Computed values

[DFT (LDA)] Ca2Cl2Te in P-3m1: lowest optical phonon at the zone centre (negative if imaginary) = 115.2 cm⁻¹
[PET-OMat-S (machine-learned potential)] zirconium dodecaboride in Fm-3m: lowest optical phonon at the zone centre (negative if imaginary) = 189.1 cm⁻¹